Calculated properties

* Cu(acac)2 + Al(C₂H₅)₃ → Cu(C₂H₅)(acac) + Al(C₂H₅)₂(acac) ligand-transfer reaction in the gas phase, acac: acetylacetonate: ωB97X-D3(BJ) d(Cu–C) of the new bond in the first product 1.92 Å, MBO(Cu–C) for the new bond in the first product 0.99, Hirshfeld stockholder charge on the first product's copper atom 0.56 e, new Al–O bond length in the second product 1.85 Å, Mayer bond order between the newly bonded Al and O atoms in the second product 1.35, Hirshfeld charge at the Al center of the second product 0.49 e